Calculated properties

| Compound | Space group | System | Theory | Remark | Result |
|---|---|---|---|---|---|
| BaYSb | P4/nmm | lattice parameters set to BaCaSb values | DFT-PBEsol | doubtful | phonon contribution to the basal-plane electrical resistivity at 300 K 208.7 μΩ·cm; phonon resistivity ρph parallel to c at T = 300 K 194.6 μΩ·cm; λep 0.765; electronic mean free path ℓ at 300 K 1.581 nm |
| NiAl2 | Immm | - | MS-PBEl | - | atomic volume 14 Å^3/atom |
| BaSrAu2Ga2Sn4 | Amm2 | - | DFT-PBEsol | - | min. optical phonon freq. at Γ (imag. as negative) 46.63 cm⁻¹ |
| Sr2AsCl | R-3m | (0001) biaxial strain, ε = +1% | r2SCANh | - | theoretical band gap 2.2 eV |
| Ti2Pt | I4/mmm | - | hybrid DFT (HSE06) | without LO-TO splitting | highest Γ-point phonon frequency 346 cm⁻¹ |
| SnPtS3Se | Cm | +3% [001] uniaxial strain, lateral dimensions fixed | r2SCAN+D3(BJ) | - | E(ε) − E(0) 9.175 meV/atom; uniaxial normal stress (compression negative) 4.339 GPa |
| Mg2ZnO3 | I4/mmm | uniaxial [001] strain of -1.6% | AM05 | - | E(ε) − E(0) 1.791 meV/atom; uniaxial normal stress (compression negative) -3.998 GPa |
| K2Te5 | C2/m | - | hybrid DFT (HSE06) | - | theoretical minimum vertical band gap 0.997 eV |